Simulation summary

crystal; symmetry; system; theory; remark; highest optical phonon frequency at Γ [cm-1]
cubic uranium dialuminide (UAl2); Fd-3m; +0.8% uniaxial strain along [001]; PBEsol; without LO-TO splitting; 446